half-Heusler TiPtGe in F-43m, Sb on Ge's site | hybrid DFT (HSE06) (remark: further charges may be stable) | ε(+/0) − E_v 1.38 eV | E_c − ε(+/0) 0.25 eV
2H-MoS₂, P(S)-V(Mo) associate | DFT (r2SCAN) (remark: P_S–v_Mo(-1) can rearrange into a lower defect; P_S–v_Mo can rearrange into a lower defect) | ε(-/2-) − E_v 0.58 eV
SrₓBa₁₋ₓWO₄ (x = 0.35) in I4₁/a, tetragonal, randomly mixed alloy | hybrid DFT (HSE06) | calculated band gap E_g 6.25 eV
PbUO₂(SeO₃)₂ in Pmc2₁, orthorhombic, point defect Tl(Pb), 2b position, fractional coordinates 0.5, 0.44, 0.2 | r²SCAN with HSE06 band edges (remark: further charges may be stable) | ε(+/-) − E_v 1.39 eV | E_c − ε(+/-) 2.16 eV
Pb₂PdBr₆(001) in P2₁/c, monoclinic, Br termination above Br and Pb, from the bulk band edges | r²SCAN+rVV10 | ionization potential (IP) 6.15 eV
TiFeRhAl in F-43m, B on Al's site, in the growth that favours it most | r²SCAN with HSE06 band edges | ΔE_f(q = 0) with the Fermi energy at the VBM 3.17 eV
AgZnGaTe₃ in Cm, monoclinic, point defect Si(Ga) | r²SCAN+rVV10 with HSE06 band edges | ε(+/0) − E_v 0.84 eV | E_c − ε(+/0) 0.13 eV
1:2 ordered perovskite Ba₃MgTa₂O₉, point defect Tb(Ba), lattice site 1a (0 0 0), growth environment most favourable for its incorporation | r²SCAN with HSE06 band edges (remark: further charges may be stable) | ΔE_f(q = +1) with the Fermi energy at the VBM -2.74 eV
Ti2Se9 in P-1, (01-1) surface, ending in 3 Se over Se | r²SCAN+rVV10 | surface energy γ 0.15 J m⁻²
CsSmMnSe3 in Cmcm, (021) surface, ending in half a plane of Sm over Se | r²SCAN+rVV10 (remark: 4f moments left out) | m_loc of the uppermost Mn sites 4.17 Bohr magnetons
Cu₃Sn(PO₄)₄(010) in Pm, monoclinic, 2 O termination above CuSnP₂O₄, from the bulk band edges | DFT (r2SCAN) | ionization potential (IP) 7.90 eV
K₂AgF₄(111̄) in P2₁/c, monoclinic, KF termination above F, F, KF and 2 Ag | DFT (r2SCAN) | surface energy γ 0.27 J m⁻²
K₂AgSbS₄ in Pnn2, orthorhombic, point defect Sᵢ | r²SCAN+rVV10 with HSE06 band edges (remark: further charges may be stable) | number of unpaired spins in charge state +1 1 | number of unpaired spins in charge state 0 0.00
Y₆Si₂TeSe₃(001) in C2/m, monoclinic, a half-occupied layer of Te termination above Y | r²SCAN+rVV10 | direction-averaged surface stress (tensile positive) 0.8 N/m
beta-Ga2O3 in C2/m, F on O's site next to S on O's site | DFT (r2SCAN) | ε(3+/+) − E_v 0.33 eV
Ca₂Ge in Pnma, orthorhombic, point defect As(Ge) | r²SCAN with HSE06 band edges | ε(+/0) − E_v 0.73 eV | E_c − ε(+/0) 0.01 eV